DFT results

strontium pyrotantalate (Sr2Ta2O7) (Cmcm) / a fit to the RPA's screening (on r2SCAN's bands) / inverse screening length: 1.38 Å⁻¹
magnesium tantalate (MgTa2O6) (P-31m) / a fit to the RPA's screening (on r2SCAN's bands) / inverse screening length: 1.42 Å⁻¹
CdZnGe2P4 (I-4) / a fit to the RPA's screening (on r2SCAN's bands) / inverse screening length: 1.24 Å⁻¹
Li4Sr4Ga3AlN8 (P-1) / a fit to the RPA's screening (on r2SCAN's bands) / inverse screening length: 1.32 Å⁻¹
LuCuZnSe3 (R3m) / a fit to the RPA's screening (on r2SCAN's bands) / inverse screening length: 1.26 Å⁻¹
orthorhombic tungsten hexafluoride / a fit to the RPA's screening (on r2SCAN's bands) / inverse screening length: 1.40 Å⁻¹
LuSeCl (Pmmn) / a fit to the RPA's screening (on r2SCAN's bands) / inverse screening length: 1.24 Å⁻¹
PbSn9O20 (P2/m) / a fit to the RPA's screening (on r2SCAN's bands) / inverse screening length: 1.41 Å⁻¹